We ran HSEsol on Ca8Y7Bi8MoSe32 (C2/m) and found that its density ρ is 5.56 g/cm^3 and its decomposition energy ΔE_d (compound minus competing phases) is 55 meV/atom. When Co2MnGa (P4/mmm) is calculated with DFT (r2SCAN), the density ρ is 8.75 g/cm^3, the decomposition energy ΔE_d (compound minus competing phases) is 45 meV/atom, the energy of cohesion is 4.06 eV per atom and the density of states at the Fermi level is 0.66 per eV per atom. When Cs6OCl4 (R-3c, #167) is calculated with r2SCAN+rVV10, the density ρ is 3.86 g/cm^3, the decomposition energy ΔE_d (compound minus competing phases) is 7 meV/atom and the energy of cohesion is 3.19 eV per atom. When LiZrCu4 (F-43m) is calculated with DFT (r2SCAN), the density ρ is 7.08 g/cm^3, the decomposition energy ΔE_d (compound minus competing phases) is 36 meV/atom, the energy of cohesion is 3.91 eV per atom and the density of states at the Fermi level is 0.60 per eV per atom. We ran DFT (r2SCAN) on Ba3Ta2S7 (I4/mmm, #139) and found that its density ρ is 5.59 g/cm^3, its decomposition energy ΔE_d (compound minus competing phases) is 41 meV/atom, its energy of cohesion is 5.40 eV per atom and its density of states at the Fermi level is 0.21 per eV per atom. When CuCd16Zn16Te32 (I-4m2, #119) (no spin) is calculated with r2SCAN+rVV10, the density ρ is 5.76 g/cm^3, the energy of cohesion is 2.51 eV per atom and the density of states at the Fermi level is 0.131 per eV per atom. We ran r2SCAN+U on ZnNi8Co3(PO4)8 (P1, #1) and found that its density ρ is 4.33 g/cm^3 and its decomposition energy ΔE_d (compound minus competing phases) is 2 meV/atom. We ran DFT (r2SCAN) on CdIn2GeAs4 (I-42m) and found that its density ρ is 5.52 g/cm^3, its decomposition energy ΔE_d (compound minus competing phases) is 6 meV/atom and its energy of cohesion is 2.91 eV per atom.